Calculated properties

BaNd₂NiO₅ [Immm] was studied in HSE06, where its theoretical density equals 7.06 g/cm^3 and its energy relative to the most stable decomposition products equals -4 meV per atom.